DFT results

1. CH3CC + O → CH2CC + OH reaction with all species adsorbed on Mo(321): RPBE//rev-vdW-DF2 activation energy relative to the separately adsorbed reactants 1.48 eV
2. Hf0.5Zr0.5O2:Si (Pca2₁, Si on 6.25% of cation sites), -1% biaxially strained (111) film, disorder represented by a single Hf15Zr15Si2O64 SQS, concerted polarization flip, polar and spacer layers exchanging roles: r2SCAN+rVV10 average relative displacement of anions and cations on polarization reversal 0.445 angstrom, path-averaged Z* per anion -1.94 e
3. non-crystalline SiCN hydrogenated to 39 at.% H (cell formula Si36N22C28H54), reaction Si-CH3 + CH3OH → Si-OCH3 + CH4 of one molecule with one Si-CH3 bond, single representative site, Si-C length 1.87 Å, attacked Si coordination 1 N + 3 C, leaving C coordination 3 H + 1 Si, angles at C of 111, 111 and 112 deg to the bond, intact molecule beside it: r2SCAN+rVV10 (remark: the glass is a bond-switching model) separation between the Si under attack and the departing C 1.87 angstrom, separation between the Si under attack and the incoming molecule's O 4.09 angstrom, distance of the transferred hydrogen atom from the molecule's oxygen atom 0.98 angstrom, interatomic distance between the departing C and the migrating H 4.39 angstrom
4. amorphous SiBCN with 8% H (modelled as Si28B24N54C8H10), reaction Si-C + H2O → Si-OH + H-C of one molecule with one Si-C bond, at one 1.93 Å bond picked for a low transition state, with the attacked Si bonded to 3 N and 1 C, and the leaving C to 2 B and 2 Si at angles of 95°, 112° and 129° to the bond: rev-vdW-DF2 on r2SCAN+rVV10 geometries (remark: barely checked against measurements; the glass is a bond-switching model; other bonds change too; this glass's gap and easiest reactions may be those of defects; probably about 0.2 eV too low, to judge by coupled cluster on molecules; a higher saddle may lie on the way) transition state energy E_TS (referenced to the free gas and pristine glass) -0.12 eV, activation energy E_a from the lowest-energy pre-reaction state at the bond 0.51 eV